Tl₂Se₃Cl₂ in C2
functional: r²SCAN+rVV10
E_hull (compound itself excluded from the hull): 29 meV atom⁻¹

RbTl₂BSe₃ in P2₁/c
functional: r²SCAN+rVV10
E_hull (compound itself excluded from the hull): 9 meV atom⁻¹

RbS₃ in C2
functional: r²SCAN+rVV10
E_hull (compound itself excluded from the hull): 21 meV atom⁻¹

Pb₃Pt₇Se₁₂ in Cm
functional: HSE06
E_hull (compound itself excluded from the hull): 16 meV atom⁻¹

TcRhSi₂ in P2₁
functional: r2SCAN
E_hull (compound itself excluded from the hull): 29 meV atom⁻¹
density of states at the Fermi energy: 0.17 per eV per atom

NaNH₂ (sodium amide) in C2/c
functional: r²SCAN+D3
E_hull (compound itself excluded from the hull): -79 meV atom⁻¹

MoB₄ (molybdenum tetraboride) in R3̄m
functional: r2SCAN
E_hull (compound itself excluded from the hull): 48 meV atom⁻¹
density of states at the Fermi energy: 0.16 per eV per atom

Sr₃O₂(O₂) in Cm
functional: r2SCAN
E_hull (compound itself excluded from the hull): 36 meV atom⁻¹

LiCuZrS₃ in Cmcm
functional: r²SCAN+rVV10
E_hull (compound itself excluded from the hull): 20 meV atom⁻¹

CsNa₂ in Imma
functional: r2SCAN
E_hull (compound itself excluded from the hull): 21 meV atom⁻¹
density of states at the Fermi energy: 0.55 per eV per atom

GaBrCl in C2/m
functional: r²SCAN+D4
E_hull (compound itself excluded from the hull): 4 meV atom⁻¹

TlI₃ (thallium triiodide) in C2/m
functional: r²SCAN+rVV10
E_hull (compound itself excluded from the hull): 39 meV atom⁻¹

Co₂NiBe₅ in I4/mmm
functional: r2SCAN
E_hull (compound itself excluded from the hull): 17 meV atom⁻¹
density of states at the Fermi energy: 0.29 per eV per atom

Th2RuN3 in Immm
functional: r2SCAN
E_hull (compound itself excluded from the hull): 1 meV atom⁻¹
density of states at the Fermi energy: 0.26 per eV per atom

PbGe2Se2S in Cc
functional: r²SCAN+rVV10
E_hull (compound itself excluded from the hull): 44 meV atom⁻¹

LiMg4Sb3 in R-3m
functional: r²SCAN+rVV10
E_hull (compound itself excluded from the hull): 10 meV atom⁻¹